First-principles data

r²SCAN predicts that Cl on O's site next to interstitial F in monoclinic ZrO2 [P21/c] (charge 0, on the O site with 3 Zr at 2.05 to 2.16 Å, atom: F with 3 Zr at 2.19 to 2.51 Å, 6 O at 2.30 to 2.80 Å and 1 Cl at 2.54 Å, part of the defect) has a ground-state Bader charge of F of -0.81 e. r²SCAN-D4/SMD//B3LYP-D4 predicts that the aqueous oxidation of the Si-C bond of Si(OH)3-CH3 (a cluster model of a low-k organosilicate) by peracetic acid (microsolvated by 3 additional H2O, c(etchant) = 1 mol/L, oxidation in multiple steps) (remark: this method missed its lab check) has an overall free-energy barrier ΔG‡ (25 °C, largest climb from the reactants or any earlier minimum) of 97.0 kJ mol⁻¹ and a log10 of the pseudo-first-order Eyring rate constant per bond in s⁻¹ at 25 °C and 1 mol/L etchant of -4.2. PBEsol on r²SCAN geometries gives amorphous Ta2N with one Ta atom replaced by Mg (averaged over sites) (remark: not checked against measurements; a learned potential made the glass; only 2 sites gave a value; sites were chosen for an easy hop of the host's atom) a migration barrier into a neighboring Ta vacancy of 0.42 eV and a relative activation energy for vacancy hopping vs Ta (barrier difference less binding) of -0.59 eV. HSE06 on r²SCAN geometries gives an O atom (bonded to 1 In, 2 Ga and 1 Zn; to 1 In and 2 Ga without the defect; 3.50 Å from the defect) at interstitial H (charge +1; as a hydroxyl; nearest metals Zn at 2.5 Å, Zn at 2.5 Å, In at 2.5 Å, Ga at 2.8 Å and Ga at 2.8 Å) in amorphous 4:2:3 indium-gallium-zinc oxide (remark: such values missed their lab check; a learned potential made the glass) a C_Q(¹⁷O) of 3.45 MHz. r²SCAN+rVV10 gives zb-Al0.67Sc0.33N with 18.8% of the cations replaced by Zn and 6.25% of the N sites left vacant for charge compensation (relaxed lattice parameters and positions (zero stress), one Al23Sc16Zn9N45 SQS, no configurational averaging) a unit-cell volume per cation site of 24.29 Å3. RPBE + transition-state theory with r²SCAN vibrations predicts that Ru2Si [Pnma] (0.2 atomic percent excess silicon) (remark: the same calculation in r2SCAN missed its lab check on diffusion in compounds; a lower path may exist) has a -d ln D/d(1/kBT) at 300 °C, D being the net-transport (not tracer) diffusivity of Ru along b of 2.13 eV, a log₁₀(Db / cm² s⁻¹) for net Ru transport at 100 °C (non-tracer) of -32.4, a log₁₀(Db / cm² s⁻¹) for net Ru transport at 300 °C (non-tracer) of -22.9 and a log₁₀(Db / cm² s⁻¹) for net Ru transport at 400 °C (non-tracer) of -20.0. r²SCAN predicts that Cl at the Cu(111)/TaN(0001) coincidence interface with N-terminated WC-type TaN (1 solute per 0.66 nm², 4:3 surface unit cell match, twist angle 30°, TaN strain -0.6% and -0.6%) (remark: not checked against measurements; an idealized interface, with no sites tried inside the TaN; the fracture surfaces are metastable; the host has moments that may be an artifact) has a fracture-surface segregation energy of a solute from a substitutional site in bulk Cu to the TaN fracture surface, negative if bound of -5.39 eV. harmonic transition-state theory on RPBE//rev-vdW-DF2 predicts that the reaction EtCpH* → (EtCp)* + H* on Ru(10-15) (EtCpH: 1-ethylcyclopentadiene) has a decadic logarithm of the forward rate coefficient in s⁻¹ at 200 °C of 8.3, a decadic logarithm of the forward rate coefficient in s⁻¹ at 300 °C of 9.2, a decadic logarithm of the forward rate coefficient in s⁻¹ at 400 °C of 9.9, a log10 of the reverse rate coefficient in s⁻¹ per surface site at 300 °C, for unit coverages of the reacting species of 5.1 and a log₁₀ of the surface reaction probability per collision from the gas phase at 300 °C of 0.0.